α-alumina, substitutional Au impurity at the Al site, charge +1, spin 1/2, about C1 symmetry, nucleus: Au with 6 O at 1.97 to 2.16 Å, part of the defect and with the most spin / HSE06 (remark: transition-metal guests' couplings missed their lab check; the orbital term is left out, and may be large) / smallest-magnitude principal value of the ¹⁹⁷Au hyperfine tensor: -67.3 MHz / intermediate-magnitude principal value of the ¹⁹⁷Au hyperfine tensor: -124 MHz / largest-magnitude principal value of the ¹⁹⁷Au hyperfine tensor: -126 MHz / core-polarisation part of the ¹⁹⁷Au Fermi-contact coupling: -76.6 MHz
diamond cubic silicon in Fd-3m, cubic, defect pair of a substitutional Au atom and a substitutional Se atom, charge +2, spin 1/2, about Cs symmetry, nucleus: Au with 3 Si at 2.41 to 2.43 Å and 1 Se at 2.71 Å, part of the defect, 2.41 Å from the atom with the most spin / HSE06 (remark: transition-metal guests' couplings missed their lab check) / smallest-magnitude principal value of the ¹⁹⁷Au hyperfine tensor: -7.72 MHz / intermediate-magnitude principal value of the ¹⁹⁷Au hyperfine tensor: -63.3 MHz / largest-magnitude principal value of the ¹⁹⁷Au hyperfine tensor: -68.0 MHz / core-polarisation part of the ¹⁹⁷Au Fermi-contact coupling: -2.27 MHz